Simulation summary

Task: estimate the r2SCAN result for trigonal Rh4NiAg5 (P3m1, trigonal).
Answer: volume 15.2 Å³/atom

Task: estimate the r2SCAN+rVV10 result for trigonal GeSc4Se7 (P-3m1, trigonal).
Answer: volume 24.0 Å³/atom

Task: estimate the HSE06 result for trigonal MgAgCl3 (P-31m, trigonal) (remark: doubtful: it relaxed to a cell whose proportions differ from the given one's by over 8%).
Answer: calculated smallest direct gap 4.711 eV and energy relative to the R-3 structure 10.38 meV/atom

Task: estimate the PET-OMat-S+D3(BJ) (machine-learned potential) result for monoclinic Ba2UAg2S5 (C2/m, monoclinic) (remark: without LO-TO splitting).
Answer: top optical phonon 303 cm-1

Q: What does rVV10 give for rhombohedral GeBi2Te4 (R-3m, rhombohedral)?
A: The mean electron mass is 0.12 m_e.

Q: What does r2SCANh give for beta-quartz SiO2?
A: The calculated band gap is 7.12 eV.
When SiO2 (hexagonal, P3121) is measured, the band gap is 8.9 eV (direct).

Task: estimate the r2SCAN+D3(BJ) result for trigonal Ta2Sn3Te10 (P-3m1, trigonal) (+3% biaxial strain in the (0001) plane).
Answer: lattice constant a 4.079 Å, lattice constant c 32.78 Å, density 7.009 g/cm³, mean distance to the nearest neighbour 2.910 Å, shortest distance from Te to its first shell of neighbours 2.865 Å and longest distance from Te to its first shell of neighbours 2.942 Å

Q: What does LDA give for orthorhombic VTe (Cmcm, orthorhombic) (+1.2% uniaxial strain along [100])?
A: The net moment is 0.00 μB/atom.

Q: What does HSE06 give for monoclinic TaAl6 (C2/m, monoclinic)?
A: The bulk modulus is 102 GPa.

Q: What does HSE06 give for Ag8Li (P-3m1) (remark: doubtful: it includes the strain energy of another functional's geometry)?
A: The energy of formation is -0.03 eV/atom.

Task: estimate the r2SCAN result for TaNbNiAl (F-43m).
Answer: density 9.679 g/cm³, mean distance to the nearest neighbour 2.716 Å, lattice constant a 6.272 Å and mean distance from the Nb site to its 8 nearest neighbours 2.716 Å

Task: estimate the PBEsol result for AgF2H (R-3m) (+2% biaxial strain in the (0001) plane).
Answer: lowest optical phonon at the zone centre (negative if imaginary) 107.2 cm⁻¹, mean electronic relative permittivity 2.454 and long-wavelength refractive index (mean over directions) 1.567